Crystal & Symmetry & Case & Theory & C$_{33}$ [GPa] & C$_{44}$ [GPa] & Poisson's ratio (Voigt–Reuss–Hill average) & Polycrystalline P-wave velocity [km s⁻¹] & Polycrystalline shear wave velocity [km s⁻¹] & Elastic Debye temperature θ$_{D}$ [K] \\
\hline
Ti$_{5}$MoRu$_{4}$ & P4/mmm, No. 123 & - & PBEsol & 398.2 & 80.49 & 0.309 & 6.421 & 3.374 & 462.1 \\
Nb$_{3}$Mn$_{5}$Co$_{3}$Al & P3m1, No. 156 & - & r2SCAN & 388.7 & 79.00 & 0.337 & 6.672 & 3.309 & 477.6 \\
Zr2MoGe2 & P4/mbm & on the lattice of Ti2MoGe2 & PBEsol & 391.2 & 197.7 & 0.279 & 7.169 & 3.969 & 530.9 \\
Ba$_{2}$CaS$_{3}$ & P$\bar{3}$m1, No. 164 & - & vdW-DF-cx & 81.16 & 40.23 & 0.256 & 4.746 & 2.717 & 292.7 \\